With HSE06 ΔSCF on r²SCAN geometries, we obtain for an In atom (with a share of the trapped electrons; neighbours O at 2.10, 2.25, 2.26 and 2.30 Å; nearest metal In at 2.74 Å; 1.98 Å from the defect) at an O vacancy holding one H (charge -1; as H on metal; the missing O was bonded to 2 In and 1 Ga; nearest metals In at 1.6 Å, In at 2.0 Å, In at 2.9 Å, In at 3.5 Å and Ga at 3.5 Å) in low-density amorphous InGaZnO4 (5.24 g/cm³) (remark: not checked against measurements; a learned potential made the glass; metals trap two of the electrons, and in HSE06 such forms are almost never as stable as charge +1; without the cell's charged background, about 0.2 eV higher per unit of positive charge) an indium 3d core-level binding energy minus its mean value in the film without defects of -0.15 eV. With rev-vdW-DF2, we obtain for an ordered monolayer of the alkyne C14H26 (R-C≡CH → RCC* + ½ H2, R = dodecyl) on bare Mo(110) (4.77 molecules per nm², 1 per cell) (remark: this kind of calculation missed its lab check) a height of the monolayer's topmost atom above that of the uncoated surface, excluding hydrogen atoms of 14.7 Å. Calculations on an S atom (bonded to 4 F, and to Ir of the surface) of intact adsorbed SF4 on adsorbate-free Ir(111) (adsorption density 0.98 nm⁻²) with r²SCAN+rVV10 (remark: at best metastable, as a reacted form is lower) yield a shortest S-F bond distance of 1.57 Å, a longest S–F bond of 1.67 Å, a S(adsorbate)-Ir(surface) bond distance of 2.18 Å and a vertical offset Δz from the highest non-H atom of the pre-adsorption surface of 2.4 Å. With PBEsol ΔSCF on HSE06 geometries, we obtain for a Si atom (bonded to 1 H at 1.65 Å, 2 Si at 2.33 to 2.34 Å and 2 Ge at 2.37 to 2.56 Å; bonded to the added H; 7.5 Å into the Si0.75Ge0.25 from the Si0.75Ge0.25/SiO2 interface at the channel's upper face) at interstitial H (charge -1; 7.5 Å into the Si0.75Ge0.25 from the Si0.75Ge0.25/SiO2 interface at the channel's lower face) in a stack of HfO2/SiO2 on Si0.75Ge0.25(001) strained to Si (remark: atoms' shifts narrowly missed their lab check; one small model of the interface; the alloy is an ordered stand-in; the frozen core made Si's shifts 12% too large in test molecules) a change in the same atom's Si 2p binding energy on introducing the defect of -0.40 eV, an initial-state part of the defect-induced Si 2p BE shift (same atom, with vs. without the defect) of -0.44 eV and a ΔEB^final(Si 2p), screening term only, vs. the same atom without the defect of 0.04 eV.